First-principles data

compound  method  energy relative to the initial configuration [eV]
Si: the Si(001) surface with 1 B, 4 P and 1 H added, structure 621654  Ours   (PBEsol)  -0.80